Simulation summary

PET-OMAD-S (machine-learned potential) run on Sn3Pb6Si in R3m (remark: without LO-TO splitting) finished: highest phonon wavenumber at q = 0 (without LO–TO splitting) = 263 1/cm
GGA-PBE run on CsCl-type ScRu (remark: without LO-TO splitting) finished: highest phonon wavenumber at q = 0 (without LO–TO splitting) = 209 1/cm
GGA-PBE run on InBi in P4/nmm, +2.4% uniaxial strain along [001] (remark: without LO-TO splitting) finished: highest phonon wavenumber at q = 0 (without LO–TO splitting) = 117 1/cm
LDA run on TiNbGa2 in Pmmm, -2.25% biaxial strain in the (001) plane, other dimensions held (remark: without LO-TO splitting) finished: highest phonon wavenumber at q = 0 (without LO–TO splitting) = 299 1/cm